First-principles data

Calculations on an arsenic interstitial in AlGe [No. 2] with r²SCAN yield a binding energy Eb of one inserted As atom of -1.59 eV, an excess volume of the cell with one added As atom over the pristine cell of 19.7 Å³ and a ΔM_tot of the cell on adding one As atom of 0.00 μB.